DFT results

An In atom (bonded to 5 O; 3.06 Å from the defect) at an O vacancy (charge 0; the missing O was bonded to 1 In, 1 Ga and 1 Zn; nearest metals Zn at 1.7 Å, In at 1.7 Å, Ga at 2.8 Å, In at 3.1 Å and Ga at 3.3 Å) in low-density a-InGaZnO4 (ρ = 5.24 g/cm³) was studied in r²SCAN (remark: such values missed their lab check, which had only other elements; a learned potential made the glass), where its ¹¹⁵In quadrupole coupling C_Q (eQV_zz/h) equals 219 MHz and its electric field gradient asymmetry parameter equals 0.53.

The etch step (*O)2SiF2 + HF(g) + H2O(g) → (*O)SiF3 + *OH + H2O(g) (HF breaking the Si-O back bond, with H2O as the proton's relay; once the site has reacted with 1 HF) on a-SiO2, surface OH number density = 4.1 per nm² (1.45 nm² cell, Si site starting with 1.57 and 1.58 Å bonds to F and 1.59 and 1.61 Å bonds to O) was studied in transition-state theory on r2SCAN+rVV10 (remark: this method missed its lab check on barriers; one patch of a glass that a learned potential made; one site of one small amorphous model; the products lie above the transition state; the surface is metastable, as it has a lower form), where its log10 of the kinetic constant in s⁻¹ for the adsorbed molecule passing over the barrier at 25 °C equals 3.2, its log10 of the kinetic constant in s⁻¹ for the adsorbed molecule passing over the barrier at 250 °C equals 6.5 and its log10 of the kinetic constant in s⁻¹ for the adsorbed molecule passing over the barrier at 600 °C equals 8.2.